Task: estimate the PET-OMAD-S (machine-learned potential) result for the (100) surface of monoclinic HfO2 (P21/c) (15.1 Å film).
Answer: surface energy 1.78 J/m²

Q: What does PBEsol+SOC give for the (100) surface of UCoP2 (P4/nmm) (5.5 Å film)?
A: The surface energy is 1.88 J/m².

Q: What does r2SCAN+rVV10 give for Pb₅STe₄(010) (C2/m) (6.7 Å film)?
A: The surface energy is 0.61 J/m².

Q: What does PBEsol give for VHfTaC₃(110) (I4mm) (6.6 Å film)?
A: The surface energy is 1.52 J/m².

Task: estimate the r2SCAN+rVV10 result for the (101) surface of CaCoSb2 (P4/nmm) (7.8 Å film) (remark: doubtful: it includes the strain energy of another functional's geometry).
Answer: surface energy 0.73 J/m²

Q: What does LDA give for NiHfAs₂(100) (P4/nmm) (3.8 Å film)?
A: The surface energy is 1.35 J/m².

Task: estimate the PBEsol result for the (10-11) surface of Al (R-3m) (12.2 Å film).
Answer: surface energy 0.94 J/m²
In the lab, Al (fcc, Fm-3m) shows a mean surface energy of 1.169 J/m² (polycrystal, ultrasonic measurement).

Task: estimate the HSE06 result for ZrCuGe(001) (P4/nmm) (6.7 Å film) (remark: doubtful: it includes the strain energy of another functional's geometry).
Answer: surface energy 2.10 J/m²

Q: What does MACE-MPA-0 (machine-learned potential) give for ZrTiAs(100) (I4/mmm) (7.5 Å film)?
A: The surface energy is 1.68 J/m².

Task: estimate the r2SCAN result for LaCuO₃(010) (Ama2) (6.3 Å film).
Answer: surface energy 1.05 J/m²

Q: What does r2SCAN+SOC give for BaN₃Cl(010) (P2₁/m) (6.7 Å film) (remark: doubtful: it includes the strain energy of another functional's geometry)?
A: The surface energy is 0.39 J/m².

Q: What does LDA give for ReAl₁₂(001) (Im3̄) (7.5 Å film) (remark: doubtful: it includes the strain energy of another functional's geometry)?
A: The surface energy is 1.43 J/m².